* silver antimonate in Fd3̄m, ion: Ag, by: interstitial, directions: 1: r²SCAN (on a learned potential's structures, which DFT didn't relax again where its forces were small, with any size correction from that potential's own relaxations) silver interstitial migration energy along the most favorable pathway 0.08 eV
* Ba2PbZrO6 in R-3, (01-12) surface: DFT (r2SCAN) surface energy σ 1.09 J/m^2
* EuZn15Ge16As24P8 in P1: DFT (r2SCAN) formation energy per atom -0.24 eV/atom
* Ti2MoHg in Fm-3m: r²SCAN+rVV10 ρ_calc 9.79 g/cm3, E_hull (compound itself excluded from the hull) 125 meV/atom, cohesive energy E_c 4.22 eV/atom, total DOS at the Fermi energy 0.82 per eV per atom
* K2Pt2Zn3C6 in P-3m1: r²SCAN+rVV10 bulk modulus B_0 82 GPa
* Cu4Si in I4/m: DFT (r2SCAN) cell volume per atom 11.6 Å^3/atom
* C₁₆H₁₉ in P1̄: r²SCAN+rVV10 cell volume per atom 8.2 Å^3/atom
* TlBO2 in P-1: DFT (r2SCAN) bulk modulus B_0 16 GPa
* RaPdSi in Pnma, (001) facet: DFT (r2SCAN) surface energy σ 0.53 J/m^2
* HoInS₂ in R3̄m: r²SCAN+rVV10 shear modulus 28 GPa, modulus of elasticity 71 GPa
* CsAgZrS₃ in P2₁/m, (011) facet: r²SCAN+rVV10 surface energy σ 0.53 J/m^2
* Hf₂C in R3̄m, (101̄7) facet: DFT (r2SCAN) work function 3.50 eV
* Ca₆RhCu₃Zn₂As₆ in P6̄2m, (303̄4) facet: DFT (r2SCAN) work function 3.65 eV
* Al3VO6 in R-3, (10-14) surface: r²SCAN+U surface energy σ 1.66 J/m^2
* PrCdPSe in P3m1: DD-r²SCANH (remark: 4f levels left out) computed energy gap 1.88 eV
* AlGeSe in P-3m1: r²SCAN+rVV10 formation energy per atom -0.58 eV/atom
* WRh₄Zn₃ in P4/mmm: DFT (r2SCAN) shear modulus 78 GPa, modulus of elasticity 209 GPa
* Rb₂SnTe₅ in I4/mcm: DD-RSH-CAM with spin-orbit coupling computed excess of the smallest direct bandgap over the fundamental bandgap at the DD-RSH-CAM level 0.03 eV
* ThAg₂As₂ in P3̄m1: DFT (r2SCAN) ρ_calc 8.69 g/cm3, cohesive energy E_c 4.20 eV/atom
* chalcopyrite-type BeSiP₂, (110) facet: DFT (r2SCAN) surface energy σ 1.21 J/m^2
* Sc₃₅GeN₃₂ in P3m1: DFT (r2SCAN) cell volume per atom 12.0 Å^3/atom
* ordered Cs₀.₅Li₀.₅Sn in P1̄: r²SCAN+rVV10 formation energy per atom -0.35 eV/atom
* B2AsP in I-42d: hybrid DFT (HSE06) computed energy gap 1.85 eV
* Hf₃ZnC₂ in P6₃/mmc: DFT (r2SCAN) ρ_calc 11.38 g/cm3, cohesive energy E_c 6.69 eV/atom, total DOS at the Fermi energy 0.475 per eV per atom
* La4Y2O9 in P21/c: DFT (r2SCAN) bulk modulus B_0 133 GPa
* NiMo₂O₇ in P1̄, (001) facet: HSE06, as a correction to r²SCAN+U+rVV10 IP (HSE06) 9.21 eV, depth of the HSE06 conduction band edge below the vacuum level at the most stable surface 5.67 eV
* indium arsenide, (110) facet: DFT (r2SCAN) (remark: on (110), nearest to As and In) r²SCAN co-adsorption energy of adjacent CH₄ fragments 0.61 eV
* In₁₄CrGe₆S₂₈ in P1̄, (010) facet: DFT (r2SCAN) surface energy σ 0.30 J/m^2
* Ni₅Pt₃ in Cmmm: DFT (r2SCAN) ρ_calc 14.54 g/cm3, E_hull (compound itself excluded from the hull) 13 meV/atom, cohesive energy E_c 5.14 eV/atom, total DOS at the Fermi energy 1.24 per eV per atom
* NiAg₂₇In₄ in Pm3̄m: DFT (r2SCAN) shear modulus 29 GPa, modulus of elasticity 80 GPa
* Sr₅Ga₂Ge in I4/mcm: DFT (r2SCAN) shear modulus 15 GPa, modulus of elasticity 39 GPa
* Sr₁₆CuZr₇O₃₂ in P2/m: r²SCAN0 ρ_calc 5.20 g/cm3, E_hull (compound itself excluded from the hull) 50 meV/atom